Simulation summary

Task: estimate the DFT (PBEsol) result for layered hexagonal GaN alloyed with Mg and Zr (8.33% and 8.33% of the cation sublattice, respectively), flat layers imposed (cell and ions relaxed to zero stress, single Ga40Mg4Zr4N48 SQS cell) (remark: not checked against measurements).
Answer: a-axis lattice constant 3.369 Å and c-axis lattice constant 4.668 Å